With r2SCAN+rVV10, we obtain for the (10-14) surface of KPrSe2 in R-3m a surface energy σ of 0.48 J m⁻².

Calculations on the (11-20) surface of Co3ZnB2 in P6/mmm (no spin) with DFT (r2SCAN) yield a surface energy σ of 2.10 J m⁻².

With DFT (r2SCAN), we obtain for Mg₁₅AlTe₈Se₈(111) surface in #8 a surface energy σ of 0.40 J m⁻².

With DFT (r2SCAN), we obtain for GaSbTe(001) surface in #62 a surface energy σ of 0.30 J m⁻².

With r2SCAN+rVV10, we obtain for As₄Se₃S₃(001) surface in #8 a surface energy σ of 0.25 J m⁻².

With DFT (r2SCAN), we obtain for Sc₄Ru₄Ga(001) surface in #107 a surface energy σ of 1.36 J m⁻².

With DFT (r2SCAN), we obtain for MgCu₃(101̄1) surface in #166 a surface energy σ of 1.38 J m⁻².

Calculations on Cr₅B₄(112) surface in #131 (NSP calculation) with DFT (PBEsol) yield a surface energy σ of 3.23 J m⁻².

Calculations on SrPd₂As₂(103) surface in #139 with DFT (PBEsol) yield a surface energy σ of 0.68 J m⁻².

Calculations on the (111) surface of Ti3Ta3Ru8Sn2 in Pm-3m with r2SCAN+rVV10 yield a surface energy σ of 2.46 J m⁻².

With DFT (r2SCAN), we obtain for LaPd₃Si(121) surface in #74 a surface energy σ of 1.10 J m⁻².

Calculations on GeSb₇(211̄) surface in #6 with DFT (r2SCAN) (remark: perhaps lowered by a distortion) yield a surface energy σ of 0.31 J m⁻².

Calculations on Ca₁₅PbHfO₃(SeO₃)₁₅(100) surface in #1 with DFT (PBEsol) yield a surface energy σ of 0.19 J m⁻².

With DFT (r2SCAN), we obtain for the (331) surface of Rh2As in Fm-3m a surface energy σ of 1.69 J m⁻².

Calculations on Ca₄Sn₃Te₇(110) surface in #139 with r2SCAN+rVV10 yield a surface energy σ of 0.39 J m⁻².

Calculations on the (11-1) surface of wolframite-type MgMoO4 in P2/c with DFT (r2SCAN) yield a surface energy σ of 0.75 J m⁻².